Simulation summary

Ba2SrCaSe3S (Pm) by HSE06 => mean atomic volume 31.5 Å³ per atom
RbMgIrCl6 (P312), (11-20) slab, 12.5 Å thick film by HSE06 => mean nearest-neighbour (NN) spacing 2.429 Å, slab thickness between the outermost nuclei 12.29 Å, minimum distance between any two atoms 2.239 Å
Zr13Re2Te12 (Cm), long dopant–dopant distance by r2SCAN => electronic density of states near the Fermi level (within about 0.4 eV) 0.549 states/eV per atom
FePt4Ni3 (I4/mmm), neutral vacant Fe site, supercell size: 32 atoms by PBEsol => electronic density of states near the Fermi level (within about 0.4 eV) 1.250 states/eV per atom, spin polarisation near the Fermi level -25.37 %, total magnetization of the cell 22.94 Bohr magnetons, largest single-site spin moment (m_max) 3.106 Bohr magnetons
Ta2SnO6 (C2/m), (010) surface, 7.7 Å film by r2SCAN+rVV10 => surface energy γ 0.78 J m⁻²
InGa2P3 (C2), (100) slab, 17.7 Å thick film by HLE17 => CBM depth below vacuum 4.68 eV
HfTi4C2N3 (C2/m), neutral N vacancy (next to 2 Hf and 4 Ti), 30-atom cell, from the pure elements by LDA (remark: doubtful: it includes the strain energy of another functional's geometry) => formation enthalpy 3.47 eV
Ti3Si (Pm-3n) by r2SCAN => mean atomic volume 15.5 Å³ per atom
V6Au, slab cut parallel to the (10-10) plane, ~10 Å slab cut parallel to {541} of the cubic parent structure, with Nb occupying the outermost V sites by HSE06 => electronic density of states near the Fermi level (within about 0.2 eV) 0.667 states/eV per atom
LiHZnCO4 (Pmn21), S substituting for O (site 3 of 4), 1 in 16 by HSE06 => unit-cell edge length a 3.354 Å, unit-cell edge length b 5.464 Å, c-axis lattice parameter 9.670 Å, ⟨dNN⟩ at the dopant site 1.721 Å, change in cell volume per atom 4.505 %
Ba3CrO5 (I4/mcm) by r2SCAN+rVV10 => largest single-site spin moment (m_max) 1.563 Bohr magnetons
TaWMo4Al2 (R-3m) by PET-MAD-S 1.6 (machine-learned potential) => lowest Γ-point phonon frequency excluding acoustic modes (imaginary reported as negative) 90.15 cm-1